With hybrid DFT (HSE06), we obtain for the (10-11) facet of SrCsBr3 in R-3 (13.4 Å film) an E_vac − E_VBM of 6.8 eV.
Calculations on the (110) facet of NbK3Se2Te2 in Fmm2 (16.2 Å film) with DFT (r2SCAN) yield an E_vac − E_VBM of 5.4 eV.
With DFT (r2SCAN), we obtain for the (001) facet of orthorhombic ZrCaO3 (8.3 Å film) an E_vac − E_VBM of 6.1 eV.
Calculations on the (010) facet of Ga2SeTe2 in Cc (14.0 Å film) with DFT (PBEsol) yield an E_vac − E_VBM of 5.1 eV.
With DFT (PBEsol), we obtain for the (010) facet of Zn2Ba2PAsO in Cm (6.1 Å film) an E_vac − E_VBM of 3.7 eV.
With rev-vdW-DF2, we obtain for the (010) facet of Al2Te3 in Cc (6.3 Å film) an E_vac − E_VBM of 5.4 eV.
With HSE12s, we obtain for the (11-20) facet of ScKSe2 in R3m (13.8 Å film) an E_vac − E_VBM of 4.9 eV.
With hybrid DFT (HSE06), we obtain for the (010) facet of CaO2 in C2/c (3.5 Å film) an E_vac − E_VBM of 6.2 eV.
Calculations on the (0001) facet of NpBr3 in P6_3/m (4.4 Å film) with DFT (PBEsol) yield an E_vac − E_VBM of 4.7 eV.
With vdW-DF3-opt1, we obtain for the (110) surface of InAlBi2 in I-42d (9.3 Å film) an E_vac − E_VBM of 4.5 eV.
Calculations on the (110) facet of AuSr2Sb in Fm-3m (8.2 Å film) with HISS+SOC yield an E_vac − E_VBM of 3.3 eV.
With DFT (LDA), we obtain for the (11-20) facet of BiKSeTe in R3m (10.9 Å film) an E_vac − E_VBM of 4.6 eV.